First-principles data

* ordered Rb1.5K0.5AuSb in Pm, No. 6, rubidium-site strontium (site 1 of 3), 1 out of 12: DFT-r2SCAN lattice parameter along the a axis 6.680 Å, b-axis length 6.780 Å, length of lattice vector c 6.702 Å, ⟨d⟩ from the doped site to its 15 NNs 3.963 Å, volume change per atom -2.230 %
* ordered Ga0.75Al1.25NP in Pm, No. 6: DFT-r2SCAN lattice parameter along the a axis 6.154 Å, b-axis length 3.484 Å, length of lattice vector c 11.36 Å
* Ni3Cu5 in Fmmm, No. 69: DFT-r2SCAN lattice parameter along the a axis 4.991 Å, b-axis length 7.067 Å, length of lattice vector c 10.01 Å, crystal density 9.294 g/cm^3, average nearest-neighbor distance 2.485 Å, avg. distance from Ni to its 12 NNs 2.497 Å
* Ga5AlN3As3 in P3m1, No. 156, gallium-site zinc (site 5 of 5), 1 out of 15: DFT-r2SCAN lattice parameter along the a axis 3.556 Å, length of lattice vector c 17.87 Å, mean dopant–nearest-neighbour distance 1.986 Å, volume change per atom -0.997 %